DFT results

Task: estimate the r²SCAN result for rhombohedral GeSe in R3m.
Answer: hole effective mass in the heaviest direction 0.16 m_e, separation ΔE between the top valence band and the next lower band at the hole band edge 2.52 eV, minimum CB to CB+1 separation ΔE_min around the CBM 0.48 eV, smallest separation ΔE_min to the next band for near-edge hole states 2.42 eV, abs(Ec↑ − Ec↓) 0.00 eV and energy separation between the VBM and the opposite-spin valence band edge 0.00 eV

Task: estimate the HSE06 result for BaZnInP2 in R-3m.
Answer: computed Eg (direct) 1.17 eV

Q: What does r2SCAN+rVV10 give for Ba5Zr5Ge2S19 in P21/m?
A: The volume is 24.4 Å³ per atom.

Q: What does r²SCAN give for Sb2(AsO4)(PO4) in P21/m?
A: The optical dielectric constant calculated with r2SCAN is 3.55.